α-cristobalite SiO2(101) with 4.9 Cl per nm², etch step (*O)3SiCl + HF(g) + HF(g) → (*O)2SiClF + *OH + HF(g) (HF breaking the Si-O back bond, with a second HF as the proton's relay), 1.63 nm² cell by r2SCAN+rVV10 (remark: this method missed its lab check on barriers) => activation energy Ea with respect to the adsorbed reactant state 0.98 eV, barrier height relative to the separated reactants 0.30 eV, reverse barrier from an intermediate 0.10 eV
cubic diamond (carbon), Mg_C–O_C pair, charge -2, Cs symmetry, atom: the defect's O, with 2 C and 1 Mg as neighbours by HSE06 at r2SCAN's lattice => highest single-atom vibrational wavenumber with all other atoms frozen 1007 cm^-1
gaseous IrOCl4, name: tetrachlorooxoiridium by binary-encounter-Bethe (BEB) theory on G0W0 levels//ωB97X-D3(BJ) (remark: not checked against measurements) => 100 eV total electron ionisation (EI) cross-section 19.5 Å², 200 eV total electron ionisation (EI) cross-section 15.5 Å², 500 eV total electron ionisation (EI) cross-section 9.07 Å², 1000 eV total electron ionisation (EI) cross-section 5.49 Å²
glassy Ga₂O₃, Ga atom (bonded to 4 O; 3.96 Å from the defect) at an O vacancy with one H 2.4 Å away (charge -1; as H on metal; the missing O was bonded to 4 Ga; the metals nearest to the vacant site are Ga at 1.2 Å, Ga at 1.5 Å, Ga at 3.2 Å, Ga at 3.4 Å and Ga at 3.4 Å) by LAK on r2SCAN geometries (remark: such values missed their lab check; a learned potential made the glass; metals trap two of the electrons) => C_Q (e²qQ/h) of ⁷¹Ga 13.4 MHz
amorphous In-Ga-Zn-O (In:Ga:Zn = 3:1:2), O atom (neighbours Ga at 1.86 Å (which has 4 O), In at 2.08 Å (6 O), In at 2.20 Å (6 O); 2.85 Å from the defect) at an O vacancy holding one H (charge -1; as H on metal; the missing O was bonded to 1 In, 1 Ga and 2 Zn; nearest metals Ga at 2.0 Å, Zn at 2.1 Å, Zn at 2.1 Å, In at 2.5 Å and Ga at 3.3 Å) by DFT-r2SCAN (remark: such values missed their lab check; a learned potential made the glass; it may ionize in a larger cell; metals trap two of the electrons, and in HSE06 such forms are almost never as stable as charge +1) => ¹⁷O NMR quadrupolar coupling parameter C_Q -4.41 MHz, quadrupolar asymmetry 0.67
tetragonal Ta₄N₅ (I4/m, No. 87), diffusion of interstitial Ga by DFT-r2SCAN => Bader charge on Ga at the saddle point 1.69 e, m_Ga at the TS 0 Bohr magnetons, V_rel (saddle point) 11.3 Å³, nearest gallium-nitrogen distance at the transition state 2.00 Å
antiparallel-oriented AlSe-on-HfSe₂ heterobilayer (GaSe-type AlSe), AbC-AccA, site letters run upward, cations lowercase and anions uppercase, layers constrained to equal in-plane lattice constants by rev-vdW-DF2 (remark: not checked against measurements) => absolute VBM position (referenced to the vacuum above) -5.625 eV, conduction band edge Ec relative to the vacuum level on the upper side -5.101 eV
bare Ru(0001), C atom (bonded to 3 H and C; one of 4 alike) of intact adsorbed SiH2(NEt2)2, coverage 0.63 per nm² by PBEsol ΔSCF on r2SCAN+rVV10 geometries (remark: not checked against measurements; at best metastable, as a reacted form is lower) => core-level C 1s binding-energy shift (relative to C bonded to 3 H and C in gaseous SiH2(NEt2)2, after adding the adsorbate-free surface's work function) -0.98 eV
hydroxylated α-Al2O3(0001), with 15.3 bridging OH per nm², surface O atom (bonded to H and 2 Al, and to Si of the adsorbate; level with the adsorbate-free surface's top heavy atom) beside the adsorbed product of the step O-H* + O-SiCl3* → (O)2SiCl2* + HCl (earlier: SiCl4 binds at O-H and loses Cl as HCl), coverage 0.73 per nm² by HSE06 ΔSCF on r2SCAN+rVV10 geometries (remark: its lab check passed, but had no case like this; the product may have lower forms) => BE(O 1s) relative to E_vac of the surface prior to adsorption (single-line experimental calibration) 536.55 eV, O 1s BE shift from the substrate signal 2.40 eV
the gas-phase oxidative addition Ru(PhEt) + CH4 → RuH(PhEt)(CH3), PhEt: ethylbenzene by ωB97X-D3(BJ) => Hirshfeld charge at the Ru center of the product 0.32 e
4H-carborundum, Mg_Si–Cᵢ pair, Si site with quasi-cubic stacking, spin magnetic moments of 1 μB in the +1 charge state and 0 μB in the 0 charge state, with the 0 state in a metastable atomic configuration by HISS + one-dimensional multiphonon theory with HSE06 coupling (remark: it has rearranged away from the named sites; other routes probably dominate; such values missed their lab check badly, and real capture can be far faster) => electron trapping cross-section at 300 K, direct multiphonon mechanism, trap charge +1 before capture 6.1e-22 cm²
hexagonal cobalt metal (P6₃/mmc, No. 194), alternating A- and B-type close-packed steps on the (0001) surface, (011̄8) vicinal, Lt = 8.5 Å, two inequivalent monolayer steps in alternation, unreconstructed, Co with coordination number 10 inside 2.92 Å by DFT-PBEsol => z − z_bulk (z along the outward normal of the vicinal surface) 0.06 Å, mean bond strain with respect to the bulk crystal 0.0 %, centre of gravity of the occupied d states referenced to the Fermi energy -2.10 eV, atomic magnetic moment 1.68 Bohr magnetons
aqueous reaction Si(NHSiH₃)₂F-NHSiH₃ + HF + H₃PO₄ (Si–N cleavage, silicon nitride cluster model), 3 additional explicit water molecules, 1 M preassociated etchant, associative pathway by LC-ωPBE-D3(BJ)/SMD//B3LYP-D4 (remark: this method missed its lab check; another of the molecules may react from a side branch more easily; rough, as its top isn't a saddle; ωB97M-V's Si-N barriers are far below those from measured etch rates) => Gibbs free energy of activation ΔG‡ at 25 °C for the greatest climb from the reactants or any previously reached minimum 44.1 kJ mol⁻¹, decadic logarithm of the Eyring–Polanyi rate per bond in s⁻¹ at 25 °C with the pre-formed etchant complex at 1 mol dm⁻³ 5.1
InGaZnO4 (P2/m), Li on Zn's site next to N on O's site, with its cations ordered, on the O site with 2 Ga + 2 Zn neighbours at a mean 2.03 Å, net spin 2 μB at charge +2 and 1 μB at charge +1, in a metastable form at charge +2 by HISS + one-dimensional multiphonon theory with HSE06 coupling (remark: one charge is never the lowest (negative U); depends on where the coupling is taken; such values missed their lab check badly, and real capture can be far faster) => electron trapping cross-section at 300 K, direct multiphonon mechanism, trap charge +2 before capture 1.2e-15 cm²
baddeleyite-type hafnium(IV) oxide, Mo_Hf by DFT-HSE06 (remark: less sure for a partly filled d or f shell; a charge may not be stable; the host's gap may be too narrow) => (1-/4-) charge transition level above the VBM 5.70 eV, (1-/4-) charge transition level below the CBM 0.02 eV
wurtzite ZnO (P63mc), In on Zn's site next to Li on Zn's site, charge 0, atom: Li with 4 O at 1.94 to 2.00 Å, part of the defect by HSE06 ΔSCF on r2SCAN geometries (remark: such values missed their lab check, which had only other elements) => Li 1s core-level binding energy shift relative to substitutional Li on the Zn site in charge state -1 0.50 eV